## CsYSnCl6 (P312)
PBEsol results
a: 7.175 Å
cell parameter along the c axis: 7.403 Å
crystal density: 2.784 g/cm³
mean nearest-neighbour distance: 2.742 Å
closest atom–atom distance: 2.628 Å

## TaIr2Cu (P4/mmm)
r2SCAN results
a: 3.999 Å
cell parameter along the c axis: 3.588 Å